Computed values

| crystal | space group | theory | result |
|---|---|---|---|
| HfPdCuSn2 | I-4m2 | DFT-PBEsol | formation energy -0.15 eV/atom |
| YNi2GeAs | I4mm | PET-OMat-S (machine-learned potential) | lowest optical phonon at the zone centre (negative if imaginary) 64.24 cm⁻¹ |